Simulation summary

| formula | space group | case | theory | remark | result |
|---|---|---|---|---|---|
| MgVGe(100) | P4/nmm, #129 | 9.5 Å film | MACE-MPA-0 (machine-learned potential) | - | E_surf 1.33 J/m^2 |
| Ta2Nb5 | I4/mmm, #139 | V_Nb⁰ (site 3 of 3), 35-atom cell, Nb-rich | DFT (PBEsol) | - | defect formation energy 2.97 eV |
| LiMnF4 | P21/c, #14 | - | r2SCAN meta-GGA | - | average volume per atom 10.9 Å3/atom |
| ordered Ga0.75Al0.25Se | P63mc, #186 | V_Se⁰ (site 2 of 4), 48-atom cell, from the pure elements | r2SCAN+D3(BJ)-ATM | doubtful: it includes the strain energy of another functional's geometry | defect formation energy 3.77 eV |